First-principles data

* Cs$_{3}$InBr$_{4}$ (I4/mmm, tetragonal): HSE06 volume per atom 46.6 Å^3/atom
* PtAlO$_{4}$ (Pmmm, orthorhombic): PBEsol volume per atom 10.0 Å^3/atom